Computed values

AlSSe3Ta (C2/m, no. 12) was studied in rev-vdW-DF2, where its E_f equals -0.81 eV per atom.

A (0001)-oriented surface of ErH3O3 (P63/m, no. 176) (7.0 Å thick film) was studied in PBEsol (remark: not the ground state), where its electron affinity (EA) equals 3.87 eV.

Within r2SCAN+SOC, Au5PtZn2 (R-3m, no. 166) (two solute atoms far from each other) is found to have a density of states within about 0.4 eV of the Fermi energy of 0.342 states/eV per atom.

Within r2SCAN+rVV10, the (10-10) surface of TaRh3 (P63/mmc) (9.5 Å film) is found to have a work function Φ of 4.52 eV.

Within PET-OMAD-S (machine-learned potential), AlAsGaInP2 (C2, no. 5) is found to have an E_f of -0.35 eV per atom.

A (110)-oriented surface of IrMgScZr (F-43m, no. 216) (14.1 Å thick film) was studied in vdW-DF2 (remark: doubtful: the cells may differ in a second way, such as a distortion that only some of them made, so their differences needn't come from the stated change), where its work function Φ equals 2.53 eV.

Within HSE06, a (100) slab of Mo4W5 (roughly 9 angstroms thick) is found to have a work function Φ of 3.93 eV.

Within r2SCAN, a (100)-oriented surface of GaLaO4Sr (I4mm, no. 107) (5.8 Å thick film) is found to have an ionization potential (IP) of 4.43 eV.